First-principles data

PET-OMat-S+D3(BJ) (machine-learned potential) predicts that Ga4PAs3 [No. 160] has a volume of 22.2 Å³ per atom. PBEsol gives Al3GaN4 [No. 221] (at 16 GPa) a volume of 8.1 Å³ per atom.